Relaxed structures from a DFT study of an O vacancy holding one H in amorphous In-Ga-Sn oxide (In:Ga:Sn = 4:1:1)

They can include metastable forms and reference structures, such as a clean host or a free molecule. Learned potentials proposed many of the starting structures, and made any amorphous part.

A periodic cell (Ga10HIn40O94Sn10, charge +1), relaxed in r2SCAN:
155
Lattice="12.5734 0 0 0 12.5734 0 0 0 12.5734" pbc="T T T"
Sn 8.487 9.174 0.218
Ga 5.126 1.507 0.286
O 6.721 2.377 0.317
O 0.682 1.246 0.36
O 3.909 4.466 0.377
In 4.552 6.484 0.419
O 2.688 7.571 0.44
O 4.986 9.297 0.446
Sn 12.126 9.932 0.498
O 1.512 10.513 0.496
In 0.235 3.413 0.609
O 9.345 7.155 0.742
O 9.729 1.958 0.887
O 12.314 7.989 0.94
Ga 5.668 11.018 0.886
O 8.761 4.438 1.019
O 11.68 5.332 0.986
In 1.152 6.337 1.08
In 2.175 12.493 1.1
O 6.466 6.347 1.16
O 3.706 1.665 1.444
In 3.088 9.368 1.607
O 3.802 11.396 1.778
O 1.527 4.353 1.886
In 7.361 3.067 2.104
O 8.647 9.624 2.092
H 12.049 2.548 2.187
Sn 10.015 5.681 2.152
O 11.538 10.255 2.416
In 3.638 3.879 2.487
O 4.142 6.131 2.463
O 6.192 11.435 2.604
In 10.387 1.994 2.874
O 9.253 12.571 3.002
O 5.873 4.171 3.146
O 1.54 9.481 3.132
In 4.309 0.446 3.21
Sn 6.156 6.199 3.215
O 1.169 6.801 3.21
O 10.547 7.343 3.186
O 6.323 1.493 3.377
O 8.314 6.02 3.414
Sn 8.685 8.184 3.394
In 12.329 8.43 3.389
O 1.998 12.503 3.415
O 6.715 8.122 3.527
O 3.981 8.727 3.482
O 8.738 2.935 3.581
O 10.947 4.564 3.578
In 0.489 4.821 3.897
Sn 7.478 12.486 3.903
In 10.708 11.378 3.958
O 3.848 2.404 4.078
Sn 3.167 6.89 4.077
O 2.645 4.872 4.25
O 11.322 0.865 4.317
In 5.63 9.862 4.263
Ga 1.825 10.786 4.33
O 7.581 10.667 4.673
In 0.749 0.842 4.918
O 5.03 6.449 4.94
O 4.946 11.916 4.859
O 0.702 2.952 4.988
In 9.207 4.385 4.986
O 9.49 8.925 5.034
O 0.116 11.156 5.017
In 5.756 2.857 5.096
O 12.099 8.049 5.504
O 8.041 0.816 5.677
In 2.655 3.304 5.696
O 7.306 4.022 5.838
O 2.705 10.868 5.924
O 0.358 5.433 5.986
O 2.655 7.373 5.965
O 10.245 11.435 6.072
O 2.52 1.089 6.239
In 10.107 1.057 6.207
O 10.394 3.131 6.192
Sn 10.289 7.588 6.321
O 5.883 9.131 6.288
O 9.262 5.933 6.354
Ga 4.053 12.534 6.353
O 4.408 3.928 6.489
In 8.49 10.335 6.492
O 5.361 1.367 6.796
In 4.695 7.426 6.802
O 12.316 0.738 6.909
In 12.215 3.682 6.852
Sn 0.878 7.153 6.882
In 12.208 11.137 7.079
In 7.273 4.971 7.617
O 9.251 8.731 7.639
O 0.863 9.093 7.636
Ga 2.516 10.181 7.647
In 7.268 0.936 7.744
O 7.134 11.348 7.696
O 1.484 3.33 7.844
O 11.519 6.947 7.869
O 3.824 8.949 8.036
Sn 5.561 10.138 8.048
O 4.157 11.624 7.977
In 1.459 1.072 8.138
O 9.349 1.224 8.146
O 5.508 6.005 8.094
In 4.5 2.911 8.242
O 6.577 3.137 8.628
O 1.449 11.454 8.611
O 1.527 6.565 8.805
O 11.253 10.507 8.77
O 11.584 4.054 8.952
O 8.285 6.102 9.006
O 3.261 1.506 9.122
O 6.236 8.55 9.122
In 11.901 8.605 9.153
In 10.241 5.617 9.286
In 8.274 8.255 9.455
In 10.557 2.058 9.616
In 1.166 4.618 9.58
O 3.717 4.454 9.741
O 0.084 1.263 9.771
Ga 5.155 5.703 9.848
O 6.717 0.648 9.931
O 8.454 10.362 10.047
O 5.51 10.868 10.087
In 4.428 0.129 10.178
O 10.376 7.622 10.212
In 10.328 11.097 10.462
O 8.922 3.034 10.626
O 3.041 9.45 10.602
In 6.897 2.753 10.712
In 2.091 7.61 10.743
In 1.487 10.826 10.738
Ga 7.184 11.549 10.687
O 9.874 0.449 10.868
O 4.314 6.964 10.913
O 0.344 9.008 10.931
In 5.103 8.974 10.93
O 6.384 4.924 11.008
Ga 1.286 1.441 11.113
O 4.726 2.223 11.166
O 2.498 0.041 11.337
O 1.718 3.259 11.285
Ga 3.567 3.627 11.396
O 9.882 5.308 11.378
O 0.765 6.027 11.416
O 7.49 7.995 11.498
O 11.455 2.873 11.698
O 12.059 11.567 11.808
In 11.161 6.904 12.047
O 10.305 9.678 12.145
Ga 9.749 3.523 12.204
In 7.859 5.963 12.154
O 5.263 12.384 12.24
O 7.335 10.822 12.436
In 11.115 0.804 12.463

A periodic cell (Ga10HIn40O94Sn10, charge +1), relaxed in HSE06:
155
Lattice="12.5734 0 0 0 12.5734 0 0 0 12.5734" pbc="T T T"
Sn 8.492 9.177 0.199
Ga 5.137 1.518 0.295
O 6.723 2.397 0.334
O 0.7 1.255 0.361
O 3.921 4.454 0.38
In 4.537 6.47 0.423
O 4.962 9.325 0.431
O 2.688 7.563 0.457
Sn 12.125 9.935 0.513
O 1.504 10.518 0.506
In 0.2 3.397 0.677
O 9.355 7.14 0.74
O 9.762 1.91 0.863
O 12.315 7.994 0.913
Ga 5.67 11.022 0.886
O 8.785 4.428 1.026
O 11.678 5.338 0.99
In 1.14 6.339 1.078
In 2.177 12.493 1.1
O 6.448 6.355 1.161
O 3.721 1.658 1.454
In 3.08 9.373 1.613
O 3.786 11.402 1.79
O 1.525 4.363 1.881
In 7.351 3.097 2.116
O 8.603 9.587 2.072
H 12.012 2.56 2.229
Sn 10.023 5.689 2.159
O 11.532 10.246 2.426
In 3.634 3.892 2.49
O 4.142 6.123 2.47
O 6.184 11.446 2.604
In 10.336 1.905 2.852
O 9.242 12.533 3.034
O 1.531 9.487 3.139
In 4.309 0.454 3.208
O 5.885 4.191 3.156
Sn 6.15 6.213 3.213
O 1.175 6.802 3.207
O 10.543 7.373 3.154
O 6.339 1.497 3.4
O 8.312 6.039 3.384
Sn 8.68 8.175 3.388
In 12.332 8.422 3.396
O 1.975 12.515 3.422
O 8.767 2.96 3.549
O 3.974 8.716 3.474
O 10.964 4.631 3.601
O 6.716 8.116 3.553
In 0.49 4.834 3.915
Sn 7.462 12.473 3.913
In 10.726 11.369 3.976
O 3.867 2.419 4.068
Sn 3.165 6.886 4.076
O 2.639 4.872 4.247
O 11.322 0.856 4.311
In 5.614 9.851 4.27
Ga 1.807 10.8 4.327
O 7.54 10.668 4.694
O 4.921 11.918 4.846
In 0.742 0.851 4.927
O 5.018 6.459 4.935
O 0.719 2.956 4.995
In 9.234 4.371 4.988
O 9.478 8.922 5.023
O 0.105 11.157 5.034
In 5.767 2.857 5.104
O 12.085 8.028 5.498
O 8.051 0.792 5.675
In 2.668 3.295 5.68
O 7.328 4.003 5.846
O 2.689 10.868 5.916
O 0.369 5.429 6.002
O 2.643 7.352 5.963
O 10.243 11.436 6.076
O 2.523 1.096 6.243
In 10.105 1.056 6.202
O 10.427 3.118 6.176
O 9.267 5.948 6.297
Sn 10.276 7.596 6.317
O 5.843 9.129 6.292
Ga 4.055 12.54 6.351
O 4.407 3.9 6.491
In 8.49 10.339 6.483
O 5.384 1.362 6.793
In 4.676 7.425 6.799
O 12.328 0.729 6.911
In 12.227 3.686 6.855
Sn 0.867 7.152 6.883
In 12.206 11.148 7.092
In 7.261 4.969 7.609
O 9.223 8.729 7.622
O 0.862 9.082 7.627
Ga 2.513 10.181 7.633
In 7.272 0.909 7.74
O 7.135 11.325 7.702
O 1.466 3.325 7.867
O 11.503 6.963 7.859
O 3.817 8.948 8.034
Sn 5.549 10.133 8.046
O 4.16 11.609 7.953
In 1.468 1.075 8.144
O 9.338 1.258 8.124
O 5.524 6.033 8.096
In 4.515 2.907 8.247
O 6.572 3.154 8.642
O 1.448 11.449 8.61
O 1.492 6.553 8.812
O 11.254 10.488 8.766
O 11.563 4.064 8.949
O 8.309 6.114 8.948
O 3.289 1.49 9.105
In 11.915 8.597 9.15
O 6.232 8.582 9.154
In 10.243 5.633 9.295
In 8.267 8.254 9.445
In 10.549 2.063 9.597
In 1.134 4.613 9.588
O 3.767 4.45 9.739
O 0.097 1.287 9.774
O 6.725 0.643 9.931
Ga 5.178 5.711 9.853
O 8.465 10.357 10.059
O 5.486 10.882 10.085
In 4.437 0.145 10.2
O 10.399 7.617 10.215
In 10.341 11.075 10.462
O 8.931 3 10.648
O 3.018 9.431 10.604
In 6.905 2.761 10.713
In 1.488 10.825 10.738
Ga 7.174 11.531 10.672
O 9.935 0.438 10.817
In 2.073 7.604 10.752
O 4.324 6.962 10.926
O 0.35 9.021 10.911
In 5.06 8.989 10.926
O 6.422 4.937 11.002
Ga 1.298 1.464 11.116
O 4.738 2.227 11.175
O 2.489 0.041 11.328
O 1.739 3.272 11.258
Ga 3.578 3.634 11.388
O 9.871 5.303 11.371
O 0.765 6.038 11.42
O 7.54 7.979 11.491
O 11.477 2.893 11.719
O 12.062 11.556 11.823
In 11.149 6.892 12.053
Ga 9.759 3.518 12.208
In 7.865 5.965 12.181
O 10.307 9.693 12.159
O 5.264 12.396 12.253
In 11.149 0.81 12.412
O 7.324 10.807 12.421
